compound, symmetry, case, functional, result
B1 BaO, -, "+1% equibiaxial strain in (110), other strain components zero", PET-OMAD-S+D3(BJ) (machine-learned potential), energy difference ΔE with respect to the unstrained lattice 2.264 meV/atom; mean in-plane normal stress in the tension-positive convention 1.736 GPa
Na2LaO6I, "R-3, rhombohedral", -1% (11-20) biaxial strain, DFT (PBEsol), energy difference ΔE with respect to the unstrained lattice 1.518 meV/atom; mean in-plane normal stress in the tension-positive convention -1.786 GPa
anticotunnite Li2O, -, uniaxial strain ε = -0.5% along [010], rigid-ion Morse (force field), energy difference ΔE with respect to the unstrained lattice 0.070 meV/atom; uniaxial stress (tension positive) -0.587 GPa
Cd2Zn3Se3Te2, "R3m, rhombohedral", +0.5% (11-20) biaxial strain, r2SCAN meta-GGA, energy difference ΔE with respect to the unstrained lattice 0.403 meV/atom; mean in-plane normal stress in the tension-positive convention 0.468 GPa
zinc-blende MgSe, F-43m, +3% biaxial strain in the (110) plane, DFT (PBEsol), energy difference ΔE with respect to the unstrained lattice 11.04 meV/atom; mean in-plane normal stress in the tension-positive convention 2.289 GPa
rocksalt CdS, "Fm-3m, cubic", uniaxial strain ε = -0.5% along [111], MACE-MPA-0 (machine-learned potential), energy difference ΔE with respect to the unstrained lattice 0.128 meV/atom; uniaxial stress (tension positive) -0.394 GPa
MgZnO2, "I4_1/amd, tetragonal", uniaxial strain ε = -2.4% along [001], r2SCAN meta-GGA, energy difference ΔE with respect to the unstrained lattice 3.531 meV/atom; uniaxial stress (tension positive) -5.052 GPa
HoCo3B2, "P6/mmm, hexagonal", "+3% strain along the [11-20] axis, no transverse cell relaxation", SevenNet-l3i5 (machine-learned potential), energy difference ΔE with respect to the unstrained lattice 9.518 meV/atom; uniaxial stress (tension positive) 9.093 GPa